Simulation summary

Hf2CoNi3Si4 (space group P-4m2), neutral Hf vacancy, 40-atom cell, from the pure elements
functional: r2SCAN
E$_{f}$: 4.09 eV

La$_{2}$YCu$_{3}$O$_{6}$ (space group C2/m, monoclinic)
functional: HSE06
calculated bandgap energy: 3.88 eV

HfTiGe (space group P31m, trigonal)
functional: PBEsol
near-Fermi-level density of states (DOS, window half-width ≈ 0.4 eV): 0.645 states/eV per atom

LaYAu$_{2}$Ge$_{2}$ (space group Imm2, orthorhombic)
functional: PBEsol
average volume per atom: 22.0 Å³/atom

(010)-oriented SrLaCuTe$_{3}$ surface (space group P2$_{1}$/m, monoclinic), slab thickness = 8.7 Å
functional: r2SCAN
calculated bandgap energy: 1.57 eV

NaTl$_{2}$MnCl$_{6}$ (space group I4/m, tetragonal)
functional: r2SCAN
calculated largest energy gap near the Fermi level: 1.353 eV
calculated energy gap between occupied and unoccupied states: 0.707 eV

rock-salt TiC (space group Fm-3m), Cd substituting for Ti, 1 in 16
functional: r2SCAN+D3(BJ)
near-Fermi-level density of states (DOS, window half-width ≈ 0.4 eV): 0.205 states/eV per atom

Mg$_{2}$Rh$_{3}$Si (space group Cmmm, orthorhombic)
functional: r2SCAN
near-Fermi-level density of states (DOS, window half-width ≈ 0.4 eV): 0.231 states/eV per atom

tetragonal strontium molybdate(VI), cadmium-for-molybdenum substitution, on 1 of 4 sublattice sites
functional: r2SCAN
length of lattice vector a: 5.507 Å
unit-cell edge length c: 12.20 Å
average nearest-neighbor distance at the 4-coordinate dopant site: 2.155 Å
per-atom volume change ΔV/V$_{0}$: 5.132 %

L12 TaRh3 (space group Pm-3m), Sb substituting for Rh, 1 in 24
functional: vdW-DF3-opt2
near-Fermi-level density of states (DOS, window half-width ≈ 0.4 eV): 0.538 states/eV per atom

AgSb (space group P2$_{1}$/m, monoclinic)
functional: r2SCAN-L
near-Fermi-level density of states (DOS, window half-width ≈ 0.4 eV): 0.449 states/eV per atom

ordered ZrIn$_{0.5}$Al$_{0.5}$ (space group Pmmm, orthorhombic)
functional: SG4
incompressibility: 107 GPa